DFT results

Calculations on interstitial Ni in 4H-SiC (P63mc) (4H polytype, charge +1, 1 unpaired electron) with HSE (remark: rough, as its electronic state depends on the k-points) yield an interatomic distance r between Ni and its 4th–5th closest Si atoms of 2.33 Å, a bond-stretching force constant k between Ni and its 4th through 5th closest Si atoms of 4.9 eV/Å², a Ni–Si distance (6th nearest Si atom) of 2.36 Å and a spring constant along the line from nickel to the 6th closest silicon atom of 4.4 eV/Å². Calculations on the etch step (*O)2SiF(OH) + HF(g) + H2O(g) → (*O)2SiF2 + H2O(g) + H2O(g) (HF replacing OH, with H2O as the proton's relay) on hydroxylated (0001) surface of α-quartz SiO2 with 9.7 geminal Si-OH groups per nm² (1.44 nm² cell) with transition-state theory on RPBE//r2SCAN+rVV10 (remark: r2SCAN+rVV10 missed its lab check on barriers) yield a log10 of the forward rate constant (s⁻¹) at 25 °C, starting from the adsorbed reactant of -7.8, a log10 of the forward rate constant (s⁻¹) at 250 °C, starting from the adsorbed reactant of 0.9 and a log10 of the forward rate constant (s⁻¹) at 600 °C, starting from the adsorbed reactant of 5.5. With HISS + one-dimensional multiphonon theory with HSE06 coupling, we obtain for an oxygen-site vacancy neighboring scandium substituting for hafnium in monoclinic hafnium oxide (No. 14) (on the O site with 3 Hf neighbours at a mean 2.08 Å, net spin 1 μB at charge +2 and 0 μB at charge +1) (remark: the host also self-traps holes; from an extrapolated curve; such values missed their lab check badly, and real capture can be far faster) a hole-capture cross section of the +1 charge state at 300 K, direct multiphonon process of 4.5e-18 cm². With r2SCAN ΔSCF on r2SCAN+rVV10 geometries, we obtain for a B atom (in B2H5; bonded to 3 H and B, and to O of the surface) of reacted B2H6 (split into B2H5 (on O) and H (on Ga)) on clean (010) surface of β-Ga2O3 (coverage 0.73 per nm²) (remark: its lab check passed, but had no case like this; the surface is metastable, as it has a lower form; other products may be lower) an E_B(B 1s) (adsorbate-free surface E_vac = 0, calibrated to one experimental line) of 197.40 eV. Calculations on gaseous Ga(C7H9N)Cl3 (C7H9N has SMILES Cc1cncc(C)c1) (from the crystal with space group P-1, 2 formula units per primitive cell) with rev-vdW-DF2 yield a lowest normal-mode frequency (harmonic) of 7 1/cm. Calculations on the second transition state in the aqueous cleavage of the Si-C bond of Si(OH)3-CH3 (a cluster model of a low-k organosilicate) by acid hydrolysis with H3O⁺ (6 further explicit waters, etchant at 1 mol/L, dissociative path; at this point: H transfer) with ωB97M-V/SMD//B3LYP-D4 yield an intrinsic atomic orbital partial charge on the central silicon atom of 1.96 e and an IAO-derived partial atomic charge on the C being displaced of -0.68 e. Calculations on an interstitial nitrogen atom neighboring substitutional antimony in c-silicon (in its lowest form at each charge) with HSE yield an algebraically smallest eigenvalue of P_ij, the elastic dipole tensor, in the +2 charge state with E_F at the valence-band edge (positive if the crystal expands) of 0.0 eV, a middle of the three eigenvalues of the elastic dipole P, charge state q = +2, Fermi level pinned at the VBM, P > 0 for expansion of 13.3 eV and a largest principal elastic dipole component, q = +2, Fermi level referenced to and set at the VBM (positive sign for lattice dilation) of 20.9 eV. Calculations on titanium substituting for lanthanum in hexagonal lanthanum oxide (No. 164) (net spin 1 μB at charge 0 and 0 μB at charge -1, in a metastable form at charge 0) with HISS + one-dimensional multiphonon theory with HSE06 coupling (remark: the spin is unsure; a lower electronic state was found; one vibration describes it poorly; such values missed their lab check badly, and real capture can be far faster) yield a direct multiphonon electron capture cross-section at 300 K, charge state 0 of 1.7e-19 cm².